Calculated properties

Task: estimate the HSE06 hybrid DFT result for V_O defect in the interface region of a-SiO$_2$ on a-InGaZnO$_4$ (0.1 Å into the amorphous SiO2 from interface 2, total charge 0, reaction: the O vacancy + H2 → 2 H on its cations) (remark: one path at one site in one model; not checked against measurements).
Answer: activation barrier in the forward direction 1.36 eV, E$_a$,rev 2.23 eV and reaction energy, ΔE -0.87 eV

Q: What does CCSD(T)//ωB97X-D3(BJ) give for gas-phase NH$_3$ activation by CoCl$_2$ through oxidative addition to yield CoH(NH$_2$)Cl$_2$ (remark: the same calculation in ωB97M-V missed its lab check on transition metals' reaction enthalpies; a large T1 diagnostic; a species has a lower, rearranged form; a species is a high-lying doublet, not what would really form)?
A: The heat of reaction ΔH at 298 K is 176.8 kJ/mol.

Q: What does dielectric-dependent range-separated hybrid r2SCAN give for Pt adsorbed on free-standing single-layer 2H-MoSe$_2$?
A: The charge state with the lowest formation energy at midgap E$_F$ is 0.00 e, the most positive stable charge state is 1 e and the most negative thermodynamically stable charge is -1 e.

Q: What does scalar-relativistic ωB97M-V give for an isolated pair of neutral Sb and Ta atoms (lowest electronic state found, classical scattering by the repulsive part of the potential, by centre-of-mass energy) (remark: not checked against measurements)?
A: The σ$_{MT}$(E = 100 eV) is 5.66 Å², the σ$_{MT}$(E = 300 eV) is 3.63 Å², the σ$_{MT}$(E = 1000 eV) is 2.07 Å² and the σ$_{MT}$(E = 3000 eV) is 1.17 Å².

Q: What does PBE0-D3(BJ)//ωB97X-D3(BJ) give for the gas-phase dissociative electron attachment e⁻ + AlH2 → AlH⁻ + H (remark: not checked against measurements)?
A: The thermochemical threshold E$_{th}$(0 K) is 1.78 eV.

Q: What does r2SCAN+rVV10 give for a free-standing (111) film of 5 cation layers cut from polar orthorhombic (Pca21) ZrO2 (polar axis c, at +3% biaxial strain, bare) (remark: not checked against measurements; the k-mesh can miss a band edge)?
A: The ionisation potential at the positive polar surface is 6.52 eV, the VBM depth below the vacuum level of the negative polar face is 6.90 eV, the electron affinity of the positive polar surface is 2.80 eV, the electron affinity of the negative polar surface is 3.18 eV and the computed band-gap energy (counting any surface states) is 3.72 eV.

Task: estimate the transition-state theory on optB88-vdW//r2SCAN+rVV10 result for the reaction N-H* + Hf(NEtMe)4 → N-Hf(NEtMe)3* + HNEtMe (Hf(NEtMe)4 = tetrakis(ethylmethylamido)hafnium) at a full inhibitor layer of acetylacetone (enol) (bound by Hacac + NH2* → C5H7O2* + NH3; 3.4 per nm²), less one molecule per cell, on amorphous Si$_3$N$_4$ surface with 4.3 NH$_2$ nm⁻² and 4.3 NH nm⁻² (1.16 nm² cell, gas at 10 Pa) (remark: not checked against measurements; crowded by its periodic images; from a constrained structure, not a true saddle; its edge-sharing tetrahedra may be unusually reactive; one patch of a glass that a learned potential made; the slab has a lower form; with estimated vibrations).
Answer: activation energy of the reaction from the adsorbed state, from the local Arrhenius slope at 250 °C 2.53 eV and log10 of the forward rate constant from the adsorbed state (s⁻¹) at 250 °C -11.2

Q: What does r2SCAN molecular dynamics give for one impact of a neutral 25 eV He atom on adsorbate-free W(100) (incident along the normal, on a line that passes 1.27 Å from W at the top and 1.01 Å from W 1.5 Å below the top, slab at 0 K, depths below the host's highest atom, negative above it) (remark: one trajectory, not a mean)?
A: The depth of the projectile at t = 0.4 fs is -3.27 Å, the depth of the projectile at t = 2.2 fs is -2.62 Å, the depth of the projectile at t = 4.1 fs is -1.97 Å, the depth of the projectile at t = 6 fs is -1.32 Å, the depth of the projectile at t = 8 fs is -0.68 Å and the depth of the projectile at t = 10.1 fs is -0.04 Å.

Task: estimate the r2SCAN+rVV10 result for an MFM capacitor at 0 V (ferroelectric: tetragonal P4mm PbTiO$_3$ (001), both electrodes: Cr (001)) (17 cation planes thick, ending in TiO2, bcc Cr strained to fit the film, abrupt single-domain model, planes counted from the interface that the polarization points away from) (remark: not checked against measurements).
Answer: Bader charge averaged over the cations in cation plane 13 2.29 e, Bader charge averaged over the cations in cation plane 14 1.43 e, Bader charge averaged over the cations in cation plane 15 2.28 e, Bader charge averaged over the cations in cation plane 16 1.44 e and Bader charge averaged over the cations in cation plane 17 1.81 e

Q: What does rev-vdW-DF2 give for the TS geometry for migration of atomic oxygen into Ir(111) (1.7 O atoms/nm², between its most stable site on the surface and that up to 2.15 Å deep)?
A: The O height above the topmost atoms of the clean surface is 0.02 Å, the distance from the oxygen atom to its nearest iridium neighbor is 1.93 Å and the O Bader charge is -0.87 e.

Q: What does HSE06 + transition-state theory with a kT/h prefactor give for a regular Al-O bond near the interface of Al2O3 on As-terminated In0.5Ga0.5As(001) (1.0 Å into the amorphous Al2O3 from interface 1, the upper As-terminated (001) face of In0.5Ga0.5As against Al2O3, total charge 0, reaction: Al-O + H2O → Al-OH + H-O) (remark: one path at one site in one model; the bonds that change differ from those named; not checked against measurements)?
A: The common logarithm of the zero-point-corrected back-reaction rate in s⁻¹ at 125 °C is -19.6 and the common logarithm of the zero-point-corrected back-reaction rate in s⁻¹ at 400 °C is -6.1.

Task: estimate the r2SCAN+rVV10 result for Mo(110) with 21.5 F atoms per nm² coadsorbed with a pre-existing (2×1) half monolayer of O in three-fold hollow sites (1.12 nm² cell) (remark: a rebuilt layer, which a real surface needn't reach).
Answer: mean Bader charge before the modification, lifted surface Mo bonded to 6 F of the added atoms 0.62 e, final mean Bader charge on lifted surface Mo with 6 bonds to added F 2.20 e, average length of the intact Mo–Mo back bonds before surface modification, for a lifted surface Mo that binds 6 added F 2.723 Å and post-modification mean bond distance of intact back bonds to Mo for lifted surface Mo coordinated by 6 added F 2.723 Å

Q: What does DFT (PBEsol) give for a single Ru adatom on Cu(111) with Zn in a quarter of its top layer (remark: not checked against measurements; the added element's arrangement is assumed)?
A: The E$_d$ (hopping, easiest direction) is 0.189 eV.

Q: What does optB88-vdW//rev-vdW-DF2 give for CoI$_2$ adsorbed on the Al/Co-terminated CoAl(110) surface (remark: the same calculation in rev-vdW-DF2 missed its lab check on binding energies)?
A: The harmonic Gibbs free energy of adsorption at 10 Pa and 200 °C is -2.47 eV, the harmonic Gibbs free energy of adsorption at 10 Pa and 300 °C is -2.19 eV and the harmonic Gibbs free energy of adsorption at 10 Pa and 400 °C is -1.91 eV.

Q: What does r2SCAN+rVV10 give for atomic H adsorbed on fluorinated monoclinic HfO2(-111), with 18.3 F per nm² (coverage 0.76 per nm²) (remark: not checked against measurements; the surface is metastable, as it has a lower form; a bond of the surface opens)?
A: The E$_{ad}$ (negative values indicate attraction to the surface) is -0.66 eV and the adsorption energy using one-half the total energy of free H$_2$ as the zero is 1.68 eV.

Q: What does ωB97X-D3(BJ) give for gaseous [(ZnCl2)2]⁻ (doublet, rearranged, anion of: zinc dichloride dimer)?
A: The interatomic distance d(Zn-Zn) is 2.778 Å and the smallest Zn–Cl separation is 2.185 Å.